DFT (r2SCAN) gives Rb3Ta(O2)4 (I-42m) (at 300 K) a lattice contribution to the thermal conductivity parallel to a of 0.80 W/(m K), a phonon thermal conductivity along b of 0.80 W/(m K) and a κ_lat (c axis) of 0.70 W/(m K). DFT (r2SCAN) gives GaAlN2 (I-42d) (at 300 K) a lattice thermal conductivity of 100 W/(m K), a lattice thermal conductivity κ_pure of isotopically pure material of 110 W/(m K), a lattice thermal conductivity at a crystallite size of 100 nm of 27 W/(m K), a lattice thermal diffusivity (D_lat) of 41 mm²/s, an isochoric volumetric heat capacity of 2.47 MJ/(m³ K) and a heat-capacity-weighted mean anharmonic linewidth relative to frequency (%) of 0.31. r2SCAN+rVV10 predicts that In4AsP3 (Amm2) (at 600 K) has a lattice contribution to the thermal conductivity parallel to a of 14 W/(m K), a phonon thermal conductivity along b of 13 W/(m K) and a κ_lat (c axis) of 13 W/(m K). DFT (r2SCAN) predicts that In2CrTeO8 (Cmmm) (at 600 K) has a lattice thermal conductivity of 8.4 W/(m K), a lattice thermal conductivity κ_pure of isotopically pure material of 8.4 W/(m K), a lattice thermal conductivity at a crystallite size of 100 nm of 6.2 W/(m K), a lattice thermal diffusivity (D_lat) of 2.6 mm²/s, an isochoric volumetric heat capacity of 3.25 MJ/(m³ K) and a heat-capacity-weighted mean anharmonic linewidth relative to frequency (%) of 3.0. DFT (r2SCAN) predicts that CuGa3P2Se2 (P-4m2) (at 600 K) has a lattice contribution to the thermal conductivity parallel to a of 5.4 W/(m K), a phonon thermal conductivity along b of 5.4 W/(m K) and a κ_lat (c axis) of 3.1 W/(m K). r2SCAN+U gives Sr3Mn2FeO9 (P-3m1) (at 600 K) (remark: metallic, and in good metals electrons carry most of the heat; the lattice part leaves out scattering by electrons, so may be too high) a lattice thermal conductivity of 3.1 W/(m K), a lattice thermal conductivity κ_pure of isotopically pure material of 3.1 W/(m K), a lattice thermal conductivity at a crystallite size of 100 nm of 2.8 W/(m K), a lattice thermal diffusivity (D_lat) of 0.91 mm²/s, an isochoric volumetric heat capacity of 3.43 MJ/(m³ K) and a heat-capacity-weighted mean anharmonic linewidth relative to frequency (%) of 6.0. DFT (r2SCAN) predicts that GdY7O12 (I212121) (at 600 K) has a lattice thermal conductivity of 5.2 W/(m K), a lattice thermal conductivity κ_pure of isotopically pure material of 5.3 W/(m K), a lattice thermal conductivity at a crystallite size of 100 nm of 3.4 W/(m K), a lattice thermal diffusivity (D_lat) of 2.0 mm²/s, an isochoric volumetric heat capacity of 2.60 MJ/(m³ K) and a heat-capacity-weighted mean anharmonic linewidth relative to frequency (%) of 3.0. In the lab, CdS (hexagonal, P63mc) shows a thermal conductivity of 15.9 W/(m K) (single crystal, 298 K). r2SCAN+rVV10 predicts that CdS (R3m) (at 300 K) has a lattice thermal conductivity of 9.5 W/(m K), a lattice thermal conductivity κ_pure of isotopically pure material of 9.9 W/(m K), a lattice thermal conductivity at a crystallite size of 100 nm of 4.9 W/(m K), a lattice thermal diffusivity (D_lat) of 6.2 mm²/s, an isochoric volumetric heat capacity of 1.53 MJ/(m³ K) and a heat-capacity-weighted mean anharmonic linewidth relative to frequency (%) of 0.90. r2SCAN+rVV10 gives AsP (R-3m) (at 600 K) (remark: metallic, and in good metals electrons carry most of the heat; the lattice part leaves out scattering by electrons, so may be too high) a lattice contribution to the thermal conductivity parallel to a of 12 W/(m K), a phonon thermal conductivity along b of 12 W/(m K) and a κ_lat (c axis) of 0.64 W/(m K). r2SCAN+rVV10 predicts that VMo3Se8 (P-6m2) (at 300 K) has a lattice thermal conductivity of 29 W/(m K), a lattice thermal conductivity κ_pure of isotopically pure material of 31 W/(m K), a lattice thermal conductivity at a crystallite size of 100 nm of 14 W/(m K), a lattice thermal diffusivity (D_lat) of 16 mm²/s, an isochoric volumetric heat capacity of 1.84 MJ/(m³ K) and a heat-capacity-weighted mean anharmonic linewidth relative to frequency (%) of 0.44. r2SCAN+rVV10 gives CuPt3O8 (R-3m) (at 300 K) (remark: metallic, and in good metals electrons carry most of the heat; the lattice part leaves out scattering by electrons, so may be too high) a lattice contribution to the thermal conductivity parallel to a of 60 W/(m K), a phonon thermal conductivity along b of 60 W/(m K) and a κ_lat (c axis) of 4.5 W/(m K). DFT (r2SCAN) predicts that LiPdGaF6 (P-31c) (at 300 K) has a lattice contribution to the thermal conductivity parallel to a of 5.7 W/(m K), a phonon thermal conductivity along b of 5.7 W/(m K) and a κ_lat (c axis) of 6.0 W/(m K).